According to DFT (r2SCAN), Ta-doped Σ13 (320)[001] symmetric tilt grain boundary in fcc Cu (substituting for Cu 1.7 Å from the boundary plane, one solute atom per 0.69 nm²) (remark: this method missed its lab check) has an E_seg relative to a substitutional site in bulk Cu (negative if bound) of -0.30 eV.